Simulation summary

We ran r2SCAN+rVV10 on MgSc2S4 (P2/m, No. 10) and found that its formation energy is -2.04 eV per atom.

When CaTl2Pb (I4/mmm, No. 139) is calculated with PBEsol, the formation energy is -0.30 eV per atom.

We ran PBEsol on Th4Pt2Cd3 (Cmmm, No. 65) and found that its formation energy is -0.49 eV per atom.

We ran r2SCAN on PdCuBe2 (P4/mmm, No. 123) and found that its formation energy is -0.32 eV per atom.

We ran r2SCAN+D4 on AuSbS (Pca2_1, No. 29) and found that its formation energy is -0.14 eV per atom.

We ran r2SCAN+rVV10 on Na2PtTe2 (Immm, No. 71) and found that its formation energy is -0.81 eV per atom.

When Na2ZrTeO6 (P2_1/c, No. 14) is calculated with r2SCAN, the formation energy is -2.25 eV per atom.

When HfN (Fm-3m) is measured, the formation enthalpy is -371 kJ/mol. When HfN (P63/mmc) is calculated with r2SCAN+rVV10, the formation energy is -1.61 eV per atom.